DFT results

D022 NbNi3(112), nonmagnetic calculation by r2SCAN+rVV10 => work function φ 4.89 eV
Pt3Si(101) [I4/mcm] by r²SCAN => work function φ 5.42 eV
CsPtSn4(001) [I4/mcm] by PBE => work function φ 1.36 eV
ErPt2Si2(100) [I4/mmm] by r²SCAN => work function φ 4.42 eV
BaPd2Si(101) [Pnma] by r²SCAN => work function φ 2.78 eV
Ca4Al3Si3(0001) [P-3m1] by r²SCAN => work function φ 2.98 eV
SrIr2 [Fd-3m], (111) surface by r²SCAN => work function φ 2.36 eV
RbSr4Ge5 [Cmcm], (010) surface by PBE => work function φ 1.50 eV
NbMo2Re [Immm], (010) surface by r2SCAN+rVV10 => work function φ 4.63 eV
fluorite-type LuH2(331) by PBE => work function φ 2.23 eV
BaCa2LaSi2(001) [P4/nmm] by PBE => work function φ 1.78 eV
LaCu2Si2(103) [I4/mmm] by r²SCAN => work function φ 3.83 eV
ZrCu2P2 [P-3m1], (01-12) surface by r2SCAN+rVV10 => work function φ 4.44 eV
Co2TaIn(110) [Fm-3m] by r²SCAN => work function φ 4.61 eV
PtBeSi(010) [Pnma] by r²SCAN => work function φ 4.94 eV
MnP-type PdGe(111) by r2SCAN+rVV10 => work function φ 4.72 eV